Calculated properties

WNi3 (P63/mmc) | r²SCAN | G 104 GPa | Young's modulus 275 GPa